Calculated properties

With optB88-vdW//rev-vdW-DF2, we obtain for CH₂CH₂I(ads) on Cl-precovered Rh(111) with an Cl areal density of 6.0 × 10^14 cm⁻² (1.01 nm² cell) (remark: the same calculation in rev-vdW-DF2 missed its lab check on clean surfaces) a formation energy (against CH4(g), HI(g) and H2(g)) of 1.05 eV.

With rev-vdW-DF2, we obtain for OOH adsorbed on Ir(111) precovered with 1.9 (EtCp) per nm² (1.61 nm² cell) (remark: this method missed its lab check on clean surfaces; an adsorbed state may be short-lived) a formation energy (against H2O(g) and H2(g)) of 3.01 eV.

Calculations on Al/Cu-terminated θ-CuAl₂(101) with adsorbed cyclo[CH₂CH₂CHCHCH₂CHCHCH] with r2SCAN+rVV10//rev-vdW-DF2 (remark: the same calculation in rev-vdW-DF2 missed its lab check) yield a formation energy (against CH4(g) and H2(g)) of 8.70 eV.